Computed values

ωB97M-V//r2SCAN+rVV10 gives the reaction O-H* + Ni(acac)2 → O-Ni(acac)* + Hacac (first ligand exchange) on hydroxylated (101) surface of α-cristobalite SiO2, 4.9 OH nm⁻², all single silanols (1.63 nm² cell) (remark: r2SCAN+rVV10 missed its lab check on barriers; a spin crossing wasn't calculated; its electronic state is in doubt) an activation barrier (from the adsorbed state) of 0.95 eV, a transition-state energy (relative to the separated reactants) of -0.47 eV and a reverse barrier (from the adsorbed products) of 0.25 eV. HSE06-D3(BJ)//r2SCAN+rVV10 predicts that the reaction CH3* + H* → CH4(g) (recombinative desorption) at two bonded surface atoms (Si-CH3 and Ge-H) on H-covered Si(110) surface, apart from the reacting sites (1.25 nm² cell) (remark: r2SCAN+rVV10 missed its lab check on barriers; a higher saddle may lie on the way) has an activation barrier of 2.66 eV and a reverse barrier (from the adsorbed products) of 1.34 eV. rev-vdW-DF2//r2SCAN+rVV10 predicts that the reaction CH3* + H* → CH4(g) (recombinative desorption) at neighbouring atoms of two dimers in one row (Si-CH3 and Si-H) on clean Si(001)-(2×1) apart from the reaction site (2.36 nm² cell) (remark: r2SCAN+rVV10 missed its lab check on barriers) has an activation barrier of 2.49 eV and a reverse barrier (from the adsorbed products) of 1.31 eV. ωB97M-V//r2SCAN+rVV10 gives the reaction ZrCl4 → ZrCl3* + Cl* on amorphous Si3N4 with surface densities of 4.3 NH2 and 4.3 NH per nm² (1.16 nm² cell) (remark: r2SCAN+rVV10 missed its lab check on barriers; its edge-sharing tetrahedra may be unusually reactive; one patch of a glass that a learned potential made; the slab has a lower form) an activation barrier (from the adsorbed state) of 1.39 eV and a transition-state energy (relative to the separated reactants) of -0.89 eV. rev-vdW-DF2//r2SCAN+rVV10 gives the reaction F* + aniline → NHPh* + HF on amorphous HfO2 with 6.7 F per nm² (1.19 nm² cell) (remark: r2SCAN+rVV10 missed its lab check on barriers; includes a rearrangement of the surface; one patch of a glass that a learned potential made; the slab has a lower form) an activation barrier (from the adsorbed state) of 2.18 eV.